Simulation summary

Rb2GeSnIBr5 [Pmmm]
functional: PET-OMat-S+D3(BJ) (machine-learned potential)
formation energy: -1.3 eV/atom

LaYV2O6 [P4/mmm]
functional: PBE
remark: not the ground state
formation energy: -2.7 eV/atom

MgZn$_2$O$_3$ [Cm], ordering with Cm symmetry, 39% of pairs unlike
functional: rVV10
remark: doubtful: it includes the strain energy of another functional's geometry
formation energy: -2.0 eV/atom

YScGaN3 [Imm2]
functional: PET-OMat-S+D3(BJ) (machine-learned potential)
formation energy: -1.3 eV/atom

MgCuO2 [P-6m2]
functional: TPSS
remark: doubtful: it includes the strain energy of another functional's geometry
formation energy: -1.6 eV/atom

In2SeS [P-3m1]
functional: r²SCAN+D3(BJ)
remark: doubtful: it includes the strain energy of another functional's geometry
formation energy: -0.7 eV/atom

W$_2$NiPt [Pmm2]
functional: r2SCAN
formation energy: -0.1 eV/atom

Ge3SSeTe [P3m1]
functional: LDA
formation energy: -0.2 eV/atom